Computed values

We ran PBEsol on Ge2Bi2Se5 (Cm) and found that its hole mass (harmonic mean over directions) is 0.258 m_e. We ran rVV10 on trigonal Sc<sub>2</sub>Ge<sub>2</sub>Se<sub>3</sub>S<sub>2</sub> (P-3m1, trigonal) and found that its hole mass (harmonic mean over directions) is 0.667 m_e, its shear modulus (Hill average) is 24.12 GPa, its Young's modulus (Hill average) is 61.26 GPa, its elastic constant C11 is 99.30 GPa, its elastic constant C12 is 29.08 GPa and its elastic constant C13 is 22.41 GPa. We ran PBE+D3(BJ) on a sheet of 1T-HfS2 (P-3m1) (1 layer) and found that its hole mass (harmonic mean over directions) is 0.254 m_e. When orthorhombic MgZnGe<sub>4</sub>O<sub>10</sub> (Amm2, orthorhombic) is calculated with r2SCAN (remark: doubtful), the hole mass (harmonic mean over directions) is 1.694 m_e.